Simulation summary

Q: What does PBEsol give for Nb3 V2 W3 (space group Cmmm, No. 65)?
A: The average DOS within approximately ±0.4 eV of the Fermi level is 1.031 states/eV per atom, the isotropic shear modulus μ (Hill approximation) is 57.00 GPa, the Hill Young's modulus E_H is 158.1 GPa, the max. Γ phonon freq. (computed cell) is 268.2 cm^-1, the mixing energy relative to V₅W₃ and Nb₅W₃ in the Cmmm structure is 28.23 meV per atom and the ν_VRH is 0.387.

Q: What does HSE06 give for a neutral vacancy on the potassium sublattice in As1 K2 Li1 (space group Cmcm, No. 63) (simulation box of 32 atoms) (remark: doubtful)?
A: The net spin magnetic moment per cell is 1 Bohr magnetons.

Task: estimate the PBEsol result for the (010) surface of Ge2SeTe (space group Cm) (6.1 Å film).
Answer: calculated band-gap energy 0.48 eV

Task: estimate the r²SCAN result for a neutral Pd interstitial in LaPdMnGe2 (space group I-4m2) (25-atom cell).
Answer: average DOS within approximately ±0.4 eV of the Fermi level 0.367 states/eV per atom, electron spin polarization in an energy window around E_F 4.79 %, net spin magnetic moment per cell 20.5 Bohr magnetons and largest atomic spin magnetic moment 3.969 Bohr magnetons

Task: estimate the r2SCAN+D3(BJ) result for Hf2 Nb1 O8 Ti1 (space group Cmmm, No. 65).
Answer: largest atomic spin magnetic moment 0.696 Bohr magnetons

Task: estimate the PBEsol result for Co2 Ir1 Rh1 Y2 (space group C2/m, No. 12) (remark: not the ground state).
Answer: average DOS within approximately ±0.4 eV of the Fermi level 1.024 states/eV per atom, electron spin polarization in an energy window around E_F -24.82 %, isotropic shear modulus μ (Hill approximation) 57.55 GPa, Hill Young's modulus E_H 153.5 GPa, max. Γ phonon freq. (computed cell) 261.3 cm^-1 and largest atomic spin magnetic moment 0.751 Bohr magnetons

Task: estimate the PBEsol result for aluminum-site germanium (site 1 of 5) in Al5 As1 In1 Sb5 (space group P3m1, No. 156) (substituted fraction x = 1/20) (remark: doubtful: the moment doesn't fit the electron count, so bands are partly filled on this k-mesh).
Answer: net spin magnetic moment per cell 0.556 Bohr magnetons and largest atomic spin magnetic moment 0.083 Bohr magnetons

Q: What does r2SCAN+rVV10 give for germanium-site aluminum (site 2 of 2) in Bi2 Ge2 Te5 (space group R3m, No. 160) (substituted fraction x = 1/8)?
A: The ΔE_sub is -0.22 eV.

Task: estimate the MS0 result for nitrogen-site silicon (site 3 of 7) in Ga2 In2 N7 Sc3 (space group R3m, No. 160) (14.3% Si-doped) (remark: doubtful).
Answer: net spin magnetic moment per cell 0.129 Bohr magnetons and largest atomic spin magnetic moment 0.019 Bohr magnetons

Q: What does BLYP give for SrAu2SnS4 (space group I222) (remark: doubtful: it includes the strain energy of another functional's geometry)?
A: The formation energy is -0.74 eV/atom.

Q: What does optB88-vdW give for K₂NaCuF₆ elpasolite?
A: The largest atomic spin magnetic moment is 1.052 Bohr magnetons.

Q: What does rVV10 give for Mo4 Se10 Ta1 (space group P1, No. 1)?
A: The average DOS within approximately ±0.4 eV of the Fermi level is 0.384 states/eV per atom.